DFT results

interstitially incorporated Rh in amorphous HfSiO4, charge state 0, averaged over the lowest-energy site in each cell / r²SCAN (remark: a learned potential made the glass) / Bader charge of Rh 0.19 e / net spin moment 1 μB